DFT results

Y$_3$ScIn$_2$N$_6$ [Pmmm] by WC (remark: doubtful: it includes the strain energy of another functional's geometry) → mixing energy relative to Sc$_2$InN$_3$ and Y$_2$InN$_3$ in the Pmmm structure 25.71 meV per atom